Simulation summary

| compound | functional | remark | result | lab value |
|---|---|---|---|---|
| orthorhombic YFeO3 | HSE06+D3 | the highest polar mode's | TO(Γ) frequency 571 cm^-1 | - |
| Si | rVV10 | - | TO(Γ) frequency 498 cm^-1; long-wavelength LO phonon frequency ωLO 498 cm^-1 | zone-centre TO phonon = 520 cm⁻¹ (bulk, zero pressure, Raman), zone-centre LO phonon = 15.53 THz (diamond) |